Within HSE06 + SOC, holes in YBO2Se (Cmc21) is found to have an absolute Seebeck coefficient S(T = 300 K) at doping level N = 1e+18 cm⁻³ of 526 uV/K, an absolute Seebeck coefficient S(T = 300 K) at doping level N = 1e+19 cm⁻³ of 328 uV/K, an absolute Seebeck coefficient S(T = 300 K) at doping level N = 1e+20 cm⁻³ of 134 uV/K and an absolute Seebeck coefficient S(T = 300 K) at doping level N = 1e+21 cm⁻³ of 13 uV/K.
Within r2SCAN + SOC, electrons in the conduction band of C7H7CaNO6 (C2/c) (remark: The electrons are so heavy that they may hop rather than move in bands, which the calculation assumes) is found to have an absolute Seebeck coefficient S(T = 300 K) at doping level N = 1e+18 cm⁻³ of -711 uV/K, an absolute Seebeck coefficient S(T = 300 K) at doping level N = 1e+19 cm⁻³ of -513 uV/K, an absolute Seebeck coefficient S(T = 300 K) at doping level N = 1e+20 cm⁻³ of -316 uV/K and an absolute Seebeck coefficient S(T = 300 K) at doping level N = 1e+21 cm⁻³ of -133 uV/K.
Holes in beta-strontium imide was studied in HSE06 + SOC, where its absolute Seebeck coefficient S(T = 300 K) at doping level N = 1e+18 cm⁻³ equals 514 uV/K, its absolute Seebeck coefficient S(T = 300 K) at doping level N = 1e+19 cm⁻³ equals 321 uV/K, its absolute Seebeck coefficient S(T = 300 K) at doping level N = 1e+20 cm⁻³ equals 160 uV/K and its absolute Seebeck coefficient S(T = 300 K) at doping level N = 1e+21 cm⁻³ equals 75 uV/K.
Within HSE06 + SOC, holes in Ti3SnO8 (Immm) is found to have an absolute Seebeck coefficient S(T = 300 K) at doping level N = 1e+18 cm⁻³ of 574 uV/K, an absolute Seebeck coefficient S(T = 300 K) at doping level N = 1e+19 cm⁻³ of 377 uV/K, an absolute Seebeck coefficient S(T = 300 K) at doping level N = 1e+20 cm⁻³ of 188 uV/K and an absolute Seebeck coefficient S(T = 300 K) at doping level N = 1e+21 cm⁻³ of 53 uV/K.
Within r2SCAN + SOC, electrons in the conduction band of RbOH (rubidium hydroxide) (Cmc21) is found to have an absolute Seebeck coefficient S(T = 300 K) at doping level N = 1e+18 cm⁻³ of -380 uV/K, an absolute Seebeck coefficient S(T = 300 K) at doping level N = 1e+19 cm⁻³ of -191 uV/K and an absolute Seebeck coefficient S(T = 300 K) at doping level N = 1e+20 cm⁻³ of -57 uV/K.
Holes in CH4CsN3 (cesium guanidinate) (Pnma) was studied in HSE06 + SOC, where its absolute Seebeck coefficient S(T = 300 K) at doping level N = 1e+18 cm⁻³ equals 651 uV/K, its absolute Seebeck coefficient S(T = 300 K) at doping level N = 1e+19 cm⁻³ equals 453 uV/K, its absolute Seebeck coefficient S(T = 300 K) at doping level N = 1e+20 cm⁻³ equals 258 uV/K and its absolute Seebeck coefficient S(T = 300 K) at doping level N = 1e+21 cm⁻³ equals 91 uV/K.
Within r2SCAN + SOC, holes in BaLa2PtO5 (P4/mbm) is found to have an absolute Seebeck coefficient S(T = 300 K) at doping level N = 1e+18 cm⁻³ of 664 uV/K, an absolute Seebeck coefficient S(T = 300 K) at doping level N = 1e+19 cm⁻³ of 466 uV/K, an absolute Seebeck coefficient S(T = 300 K) at doping level N = 1e+20 cm⁻³ of 275 uV/K and an absolute Seebeck coefficient S(T = 300 K) at doping level N = 1e+21 cm⁻³ of 120 uV/K.
Within r2SCAN + SOC, electrons in the conduction band of InTaO4 (indium tantalate) (C2/m) is found to have an absolute Seebeck coefficient S(T = 300 K) at doping level N = 1e+18 cm⁻³ of -450 uV/K, an absolute Seebeck coefficient S(T = 300 K) at doping level N = 1e+19 cm⁻³ of -256 uV/K, an absolute Seebeck coefficient S(T = 300 K) at doping level N = 1e+20 cm⁻³ of -96 uV/K and an absolute Seebeck coefficient S(T = 300 K) at doping level N = 1e+21 cm⁻³ of -27 uV/K.